Simulation summary

| formula | symmetry | system | expt. | functional | remark | result |
|---|---|---|---|---|---|---|
| Hf3TiS8 | R-3m | - | - | r2SCAN+SOC | - | hole conductivity effective mass (directional harmonic mean) 0.336 m₀ |
| monoclinic Mg2MnCl6 | C2/m, monoclinic | 2D sheet, layer count 1 | - | r2SCAN+rVV10 | - | net spin moment 0.56 μB/atom |
| tetragonal MgAg2GeS4 | I-4, tetragonal | - | - | DFT (LDA) | doubtful | hole conductivity effective mass (directional harmonic mean) 0.627 m₀ |
| orthorhombic ordered PdAl0.875Ga0.125 | Cmmm, orthorhombic | middle pair | - | vdW-DF2 | doubtful: it includes the strain energy of another functional's geometry | pair interaction energy (negative = attractive) -0.005 eV |
| (001)-oriented monoclinic BaTiS4 surface | C2/c, monoclinic | film 13.9 angstroms in thickness | - | HISS | - | calculated direct gap E_g,dir 2.831 eV |
| ScZrSnC | P-3m1 | Nb substituting for Sc, 1 in 8 | - | hybrid DFT (HSE06) | - | substitution energy 0.32 eV |
| (010)-oriented orthorhombic Ba3Al2GeSi surface | Imm2, orthorhombic | film 12.5 angstroms in thickness | - | DFT-PBEsol | - | density of states N(E) averaged over approximately E_F ± 0.2 eV 0.688 states/eV per atom |
| rhombohedral ordered MgGa1.5Al0.5O4 | R3m, rhombohedral | neutral oxygen-site vacancy (VO) (next to 2 Ga and 2 Mg), 28 atoms per supercell | - | hybrid DFT (HSE06) | - | calculated maximum bandgap in the neighbourhood of the Fermi energy 3.034 eV; calculated energy of the lowest unoccupied state relative to the highest occupied state 3.034 eV |
| (100)-oriented tetragonal NbCu2 surface | I4/mmm, tetragonal | film 6.8 angstroms in thickness | - | DFT (LDA) | - | work function φ 4.60 eV |
| cubic TaMnRuGa | F-43m, cubic | - | - | DFT (LDA) | - | calculated E_gap 0.00 eV |
| Ni2P2O7 | C2/m | (110) surface, 5.0 Å film | - | hybrid DFT (HSE06) | not the ground state | calculated E_gap 4.17 eV |
| orthorhombic PtAu4Ag | Cmc2_1, orthorhombic | - | - | PET-OMAD-S (machine-learned potential) | - | average volume per atom 16.5 Å^3/atom |
| HgTl | Pm-3m | (110) surface, 10.6 Å film | - | DFT (r2SCAN) | - | surface energy per unit area 0.28 J/m^2 |
| hexagonal MgScAu2Si2 | P-6m2, hexagonal | - | - | SCAN | - | density of states N(E) averaged over approximately E_F ± 0.4 eV 0.304 states/eV per atom |
| trigonal Pt2Pd7 | P-31m, trigonal | neutral platinum-site vacancy (VPt), 27 atoms per supercell | - | r2SCAN+SOC | - | density of states N(E) averaged over approximately E_F ± 0.4 eV 1.539 states/eV per atom |
| (010)-oriented orthorhombic PtSbSe surface | Pmn2_1, orthorhombic | film 5.2 angstroms in thickness | - | DFT-PBEsol | - | work function φ 4.15 eV |
| orthorhombic MgLa2Cu4Si3 | C222, orthorhombic | - | - | N12 | - | density of states N(E) averaged over approximately E_F ± 0.4 eV 0.455 states/eV per atom |
| orthorhombic ZrNiGe | Pnma, orthorhombic | - | - | PET-OMAD-S (machine-learned potential) | - | average volume per atom 15.2 Å^3/atom |
| tetragonal Ir2PdSi2 | P4/mbm, tetragonal | neutral silicon-site vacancy (VSi), 40-atom supercell, elemental reference states | - | r2SCAN+SOC | doubtful: it includes the strain energy of another functional's geometry | E_f 2.13 eV |
| monoclinic K2SnI6 | P2_1/c, monoclinic | - | - | rSCAN | doubtful: it includes the strain energy of another functional's geometry | formation energy from the elements -1.14 eV per atom |
| MgZnS2 | Pmc21 | (010) surface, 6.8 Å film | - | mBEEF | - | EA 3.04 eV |
| ilmenite-type SnTiO3 | - | 2D sheet, 2-layer | - | optPBE-vdW | - | EA 3.31 eV |
| monoclinic Mg15AgSi8 | Cm, monoclinic | - | - | HSEsol | - | density of states N(E) averaged over approximately E_F ± 0.4 eV 0.192 states/eV per atom |
| ZrNbMn4 | F-43m | - | - | rMS-RPBEl | - | density of states N(E) averaged over approximately E_F ± 0.4 eV 1.011 states/eV per atom; near-E_F spin polarization 29.08 %; maximum local spin moment 1.716 μB |
| cubic Ti4P3 | I-43d, cubic | neutral native titanium interstitial (Ti_i), 28 atoms per supercell | - | DFT-PBEsol | - | density of states N(E) averaged over approximately E_F ± 0.4 eV 0.657 states/eV per atom |
| ZrTa2Ge6 | C222 | - | - | MS-B86bl | - | density of states N(E) averaged over approximately E_F ± 0.4 eV 0.276 states/eV per atom |
| (110)-oriented cubic HfPdAgIn surface | F-43m, cubic | film 11.6 angstroms in thickness | - | DFT (r2SCAN) | - | work function φ 4.32 eV |
| Mo4Cr3 | I4/mmm | (100) surface, 6.0 Å film | - | DFT (LDA) | - | work function φ 4.27 eV |
| (100)-oriented tetragonal Y2SiS surface | I4_1/amd, tetragonal | film 11.2 angstroms in thickness | - | MS-PBEl | - | density of states N(E) averaged over approximately E_F ± 0.2 eV 0.189 states/eV per atom |
| trigonal CoTcCl6 | P-31m, trigonal | neutral chlorine-site vacancy (VCl), 24-atom supercell, elemental reference states | - | hybrid DFT (HSE06) | doubtful: it includes the strain energy of another functional's geometry | E_f 3.26 eV |
| (100)-oriented anti-B-sesquioxide-type Mg3N2 surface | C2/m, monoclinic | film 15.3 angstroms in thickness | bulk Mg3N2 (anti-bixbyite, Ia-3): band gap = 2.8 eV | DFT-PBEsol | - | calculated direct gap E_g,dir 0.719 eV |
| (11-20)-oriented trigonal MgPbSnS3 surface | P3m1, trigonal | film 9.9 angstroms in thickness | - | HISS | - | calculated direct gap E_g,dir 1.297 eV |